AgZnInSe3 [Cm, No. 8], start: r²SCAN, carriers: holes; G0W0@r2SCAN, with spin-orbit coupling where it matters, averaged at 300 K, over all directions; mean hole mass by G0W0: 0.65 mₑ
AcGaO3 [Pm-3m, No. 221]; G0W0@r2SCAN, with spin-orbit coupling where it matters, averaged at 300 K, over all directions; mean hole mass by G0W0: 1.51 mₑ